First-principles data

When 5-atom W cluster on CH3-covered Si(111) with full coverage of one CH3 on each top-layer Si atom (lowest form found, unreacted with the surface) is calculated with r2SCAN+rVV10 (remark: this method missed its lab check; rests on an intact structure that is metastable against reacting with the surface; the program warned about an electronic state), the detachment energy of one atom to an isolated adatom is 5.98 eV. We ran DD-RSH-CAM on interstitial Cl in rutile TiO2 (P42/mnm) (remark: a lower state may be missing; the guest may have taken a host atom's site; this method missed its lab check) and found that its charge-state transition level (+/-) referenced to the VBM is 2.45 eV and its charge-state transition level (+/-) under the CBM is 1.63 eV. When wurtzite Al0.75Sc0.25N with Si on 6.25% of the cation sites and compensating vacancies on 2.08% of the cation sites ((0001) film at -1% biaxial strain, one quasi-random Al32Sc12Si3N48 cell, single domain) is calculated with r2SCAN+rVV10 (remark: this method missed its lab check), the substrate-clamped piezoelectric constant d33,f in the out-of-plane direction is 7.39 pm/V. When the reaction Si-O + HF → Si-F + H-O of one molecule with one Si-O bond in SiOCN glass (H atomic fraction 11%, model stoichiometry Si40O40N18C10H14) (at one 1.64 Å bond picked for a low product, with the attacked Si bonded to 3 O and 1 C, and the leaving O to 2 Si at an angle of 144° to the bond) is calculated with rev-vdW-DF2 on r2SCAN+rVV10 geometries (remark: barely checked against measurements; the glass is a bond-switching model; probably about 0.2 eV too low, to judge by coupled cluster on molecules), the transition-state energy relative to the gas-phase molecule and pristine glass is 0.90 eV and the activation energy Ea from the lowest-energy pre-reaction state at the bond is 0.40 eV.